Ti6BP2 (space group P-62m); DFT-r2SCAN; E_form: -1.02 eV per atom
Tl2Te2Se (space group Pnma); DFT-r2SCAN; E_form: -0.26 eV per atom
TlCaBr3 (space group Cmcm); r²SCAN+rVV10; E_form: -1.78 eV per atom
Cs2Sr(N3)4 (space group Cmcm); DFT-r2SCAN; E_form: -0.21 eV per atom
BaB2O4 (space group P2_1/c); DFT-r2SCAN; E_form: -2.88 eV per atom
SrH2 (space group Fm-3m); DFT-r2SCAN; E_form: -0.63 eV per atom; vs measured: SrH2 (distorted PbCl2 type, Pnma): formation enthalpy = -42.3 kcal/mol
Na3PO3S (space group R3c); r²SCAN+rVV10; E_form: -2.10 eV per atom
LiReGa2 (space group I4/mmm); DFT-r2SCAN; E_form: -0.10 eV per atom
K4Na4Ni3Ga4 (space group P-3m1); r²SCAN+rVV10; E_form: -0.12 eV per atom
Rb2ZnO2 (space group Cmcm); r²SCAN+rVV10; E_form: -1.39 eV per atom
KWB3O8 (space group P1); DFT-r2SCAN; E_form: -2.44 eV per atom
NbOs3 (space group P6_3/mmc); DFT-r2SCAN; E_form: -0.08 eV per atom
CuGaGe (space group F-43m); DFT-r2SCAN; E_form: 0.03 eV per atom
PdSi3As4 (space group I-42m); DFT-r2SCAN; E_form: -0.05 eV per atom
Lu5YCu4 (space group P4mm); DFT-r2SCAN; E_form: -0.19 eV per atom
CaCN3H3 (space group P-6); r²SCAN+rVV10; E_form: -0.64 eV per atom
CaY2Ge (space group R-3m); DFT-r2SCAN; E_form: -0.38 eV per atom
Li5Al3Si2P2 (space group P-4m2); DFT-HSE06; E_form: -0.52 eV per atom
In2(C2O4)(SeO3)2·4H2O (space group P-1); r²SCAN+rVV10; E_form: -1.21 eV per atom
ScVB4 (space group Pmmm); DFT-r2SCAN; E_form: -0.85 eV per atom
LiYSnBr6 (space group P312); HSE06+D3; E_form: -1.58 eV per atom
CsLiHgS2 (space group P3m1); r²SCAN+rVV10; E_form: -1.00 eV per atom
Hf4SbTe3 (space group P-6m2); DFT (LDA); E_form: -0.71 eV per atom
AlAsO4 (space group I-4); DFT-HSE06; E_form: -2.09 eV per atom; vs measured: AlAsO4 (P3121): formation enthalpy = -1431.1 kJ/mol (298.15 K)
RbSnF3 (space group R3m); DFT-r2SCAN; E_form: -2.64 eV per atom
SrTlIn2 (space group P4/mmm); r²SCAN+rVV10; E_form: -0.36 eV per atom
BaLa2Sn3O10 (space group P4/mmm); DFT-HSE06; E_form: -2.34 eV per atom
BaPd4As4 (space group I4/m); DFT-r2SCAN; E_form: -0.51 eV per atom
Li3Ni2Si2 (space group R-3m); DFT-r2SCAN; E_form: -0.43 eV per atom
TaMoTc2 (space group Fm-3m); DFT-r2SCAN; E_form: -0.23 eV per atom
Sr4MgRh6Sb6 (space group Im-3m); DFT-r2SCAN; E_form: -0.78 eV per atom
K3CuW2O8 (space group P-1); DFT-r2SCAN; E_form: -2.11 eV per atom